Calculated properties

## Ag2O4SiZn [I-42m, no. 121]
r2SCAN meta-GGA results
remark: doubtful
hole conductivity effective mass (directional harmonic mean): 2.227 m_0

## SrZnW2O8 [I-4]
r2SCAN-L results
remark: doubtful
hole conductivity effective mass (directional harmonic mean): 2.225 m_0

## K2GaO2F [P-3m1]
DFT-LDA results
remark: doubtful
hole conductivity effective mass (directional harmonic mean): 4.259 m_0

## BGa2P3 [Cmc21, no. 36]
r2SCAN meta-GGA results
hole conductivity effective mass (directional harmonic mean): 0.306 m_0
largest normal-mode wavenumber at the simulation cell's Brillouin-zone center: 697.5 cm⁻¹
ΔH_mix relative to GaP (P63mc) and BP (P63mc): 91.21 meV atom⁻¹

## AsMg2PSb2Si2 [C2, no. 5]
r2SCAN+rVV10 results
hole conductivity effective mass (directional harmonic mean): 0.236 m_0
ΔH_mix relative to Mg2Si2PAs3 (C2) and Mg2Si2PSb3 (C2): 23.93 meV atom⁻¹

## LiZn2GaO4 [I-42m]
r2SCAN meta-GGA results
hole conductivity effective mass (directional harmonic mean): 0.870 m_0

## F6LaRh [R-3, no. 148]
rev-vdW-DF2 results
remark: doubtful: it relaxed to a cell whose proportions differ from the given one's by over 8%
hole conductivity effective mass (directional harmonic mean): 4.591 m_0

## ZnAlPO [Pca21]
PBEsol+D3 results
hole conductivity effective mass (directional harmonic mean): 0.765 m_0

## Al2SrTe4 [Cccm, no. 66]
DFT (PBEsol) results
hole conductivity effective mass (directional harmonic mean): 0.304 m_0
Hill shear modulus: 16.89 GPa
E_Hill: 41.92 GPa
isotropic Poisson ratio (VRH): 0.241
longitudinal wave velocity of the polycrystalline aggregate: 3.206 km s⁻¹

## BeP4Si2Zn [I-4, no. 82]
DFT (PBEsol) results
hole conductivity effective mass (directional harmonic mean): 0.293 m_0
Hill shear modulus: 62.11 GPa
E_Hill: 153.1 GPa
elastic tensor component C11: 153.9 GPa
elastic tensor component C12: 63.68 GPa

## Mg3Hf3Ir3In2Ga [Imm2]
vdW-DF3-opt1 results
remark: doubtful
hole conductivity effective mass (directional harmonic mean): 0.569 m_0

## RbLi2F3 [Immm]
r2SCAN+SOC results
remark: doubtful
hole conductivity effective mass (directional harmonic mean): 2.310 m_0

## IrNaSSe [R3m, no. 160]
DFT (PBEsol) results
hole conductivity effective mass (directional harmonic mean): 0.974 m_0
Hill shear modulus: 25.62 GPa
E_Hill: 68.31 GPa
elastic tensor component C11: 152.1 GPa
elastic tensor component C12: 53.28 GPa

## Al2AsGa2P2Sb [Pmm2, no. 25]
DFT (PBEsol) results
remark: doubtful
hole conductivity effective mass (directional harmonic mean): 0.333 m_0

## AuH3K [I4/mmm, no. 139]
r2SCAN meta-GGA results
hole conductivity effective mass (directional harmonic mean): 0.278 m_0

## SnTaSbO6 [C2]
vdW-DF-cx results
hole conductivity effective mass (directional harmonic mean): 1.216 m_0